Simulation summary

1. a-InGaZnO4 at a low density of 5.24 g/cm³, In atom (neighbours O at 2.02, 2.06, 2.06 and 2.09 Å; nearest metal Ga at 3.29 Å; 2.39 Å from the defect) at an O vacancy (charge +2; the missing O was bonded to 1 In, 1 Ga and 1 Zn; nearest metals Ga at 2.1 Å, In at 2.4 Å, Zn at 2.4 Å, Zn at 2.8 Å and In at 3.2 Å): HSE06 ΔSCF on r²SCAN geometries (remark: not checked against measurements; a learned potential made the glass; without the cell's charged background, about 0.2 eV higher per unit of positive charge) In 3d binding energy relative to the average for indium in the defect-free film 0.39 eV